DFT results

Na₂TiWN₄ in I-4, #82 by MACE-MPA-0 (machine-learned potential) => C44 40.92 GPa, max. Γ phonon freq. (computed cell) 903.0 cm-1, ν (Hill average) 0.264, speed of sound (longitudinal, polycrystalline) 4.470 km/s, polycrystalline transverse sound velocity 2.532 km/s, θD from the mean sound velocity 339.7 K
GaCl in Cmcm, #63, ε_[001] = +0.8%, uniaxial by rVV10 => elastic strain energy 0.201 meV per atom, uniaxial stress σ (positive in tension) 0.330 GPa
HfZrS4 in P2/m, -2.4% biaxial strain in the (001) plane, other dimensions held by TASK => theoretical lowest direct band-gap energy E_dir 1.615 eV
W₅Ag in Cmmm, #65, (001)-plane biaxial strain: -2% by PBEsol => density of states within about 0.2 eV of the Fermi energy 0.804 states/eV per atom, elastic strain energy 19.68 meV per atom, direction-averaged in-plane stress σip (positive for tension) -10.48 GPa
ordered SrRu₂GeAs₀.₅P₀.₅ in Amm2, #38 by r²SCAN => avg. distance from As to its 4 NNs 2.429 angstrom
BaSrPtSi in R3m, #160 by PBEsol (remark: without LO-TO splitting) => highest Γ-point phonon frequency 285 cm-1
Pd₂InF₈ in C2/m, #12, ε_[010] = +0.5%, uniaxial by PET-MAD-S 1.6 (machine-learned potential) => atomic volume 13.6 Å^3/atom
Ag₄Zn₂Ge in Cmmm, #65 by WC => density of states within about 0.2 eV of the Fermi energy 0.191 states/eV per atom